Computed values

[r2SCAN] YNi9In2 (P4/mbm, tetragonal) (remark: metallic, and in good metals electrons carry most of the heat): Pugh's ductility index (B/G) = 2.27, longitudinal elastic wave velocity (vl) = 5.33 km s⁻¹, sound velocity vT (shear mode) = 2.81 km s⁻¹, mean acoustic wave velocity = 3.14 km s⁻¹, Debye characteristic temperature = 394 K, minimum lattice thermal conductivity κ_min = 1.1 W m-1 K-1
[r2SCAN] BaNi4As2 (R-3m, rhombohedral) (remark: metallic, and in good metals electrons carry most of the heat): Pugh's ductility index (B/G) = 3.89, longitudinal elastic wave velocity (vl) = 4.39 km s⁻¹, sound velocity vT (shear mode) = 1.92 km s⁻¹, mean acoustic wave velocity = 2.17 km s⁻¹, Debye characteristic temperature = 254 K, minimum lattice thermal conductivity κ_min = 0.71 W m-1 K-1
[r2SCAN] SrHfSi3O9 (P-6c2, hexagonal): Pugh's ductility index (B/G) = 2.09, longitudinal elastic wave velocity (vl) = 6.57 km s⁻¹, sound velocity vT (shear mode) = 3.55 km s⁻¹, mean acoustic wave velocity = 3.97 km s⁻¹, Debye characteristic temperature = 494 K, minimum lattice thermal conductivity κ_min = 1.3 W m-1 K-1
[r2SCAN] Sc3Cu2Au (P4/mmm) (remark: metallic, and in good metals electrons carry most of the heat): Pugh's ductility index (B/G) = 2.31, longitudinal elastic wave velocity (vl) = 4.75 km s⁻¹, sound velocity vT (shear mode) = 2.49 km s⁻¹, mean acoustic wave velocity = 2.78 km s⁻¹, Debye characteristic temperature = 317 K, minimum lattice thermal conductivity κ_min = 0.79 W m-1 K-1